Computed values

Crystal & Symmetry & Case & Functional & Remark & Migration barrier within the (001) plane [eV] & Highest saddle-point energy for solute jumps, relative to the most stable solute–vacancy pair [eV] \\
\hline
hexagonal zirconium boride & P6/mmm & vacancy-mediated migration of Pt, replacing zirconium, with a zirconium-site vacancy as its partner & optB86b-vdW on r2SCAN geometries & not checked against measurements; an upper bound; activation energies built on it missed their lab check & 4.50 & 1.19 \\